Computed values

At the PBE0-D3(BJ)//ωB97X-D3(BJ) level, the breakup of a free Pb(OH) molecule into atomic lead and OH⁻ on electron capture (remark: not checked against measurements; an atom's spin-orbit lowering may be too small) shows a thermodynamic threshold energy at 0 K of 1.19 eV. At the PBE0-D3(BJ)//ωB97X-D3(BJ) level, the gas-phase dissociative ionization e⁻ + 4-MeC6H4NH2 → C7H7⁺ (SMILES Cc1cc[c]cc1) + NH2 + 2 e⁻ (parent molecule: 4-methylaniline) shows a thermodynamic threshold energy at 0 K of 12.52 eV. According to r²SCAN-D4//ωB97X-D3(BJ), the gas-phase dissociative ionization e⁻ + AuI → Au⁺ + I + 2 e⁻ (remark: not checked against measurements; includes a large, rough spin-orbit shift) has a thermodynamic threshold energy at 0 K of 12.04 eV. According to B2GP-PLYP-D3(BJ)//ωB97X-D3(BJ), the gas-phase dissociative ionization e⁻ + PbBr2 → PbBr + Br⁺ + 2 e⁻ (remark: not checked against measurements) has a thermodynamic threshold energy at 0 K of 14.60 eV. At the CCSD(T)//ωB97X-D3(BJ) level, the gas-phase DI process e⁻ + Ru(CO)2(PH3) → 2e⁻ + Ru(CO)(PH3)⁺ + CO (remark: not checked against measurements) shows a thermodynamic threshold energy at 0 K of 8.62 eV. According to r²SCAN-D4//ωB97X-D3(BJ), the gas-phase dissociative ionization e⁻ + WF4Cl2 → WF4Cl⁺ + Cl + 2 e⁻ (remark: not checked against measurements) has a thermodynamic threshold energy at 0 K of 11.85 eV. At the B2GP-PLYP-D3(BJ)//ωB97X-D3(BJ) level, the electron-induced heterolytic cleavage RhF2(OH) → RhF(OH)⁺ + F⁻ in the gas phase (remark: not checked against measurements) shows a thermodynamic threshold energy at 0 K of 9.49 eV. At the ωB97M-V//ωB97X-D3(BJ) level, the process PbF4(g) + e⁻ → PbF3(g) + F⁺(g) + 2e⁻ (remark: not checked against measurements) shows a thermodynamic threshold energy at 0 K of 20.48 eV.